compound, case, method, closest F-Al separation at the solute atom [Å], F solute charge from Bader analysis [e], V_Voronoi of the F solute [Å^3]
fluorine at the Σ3 (111)[1-10] symmetric tilt grain boundary in fcc aluminum, "most stable solute configuration, Γ = 1/0.83 atoms/nm²", DFT (r2SCAN), 1.94, -1.08, 15.0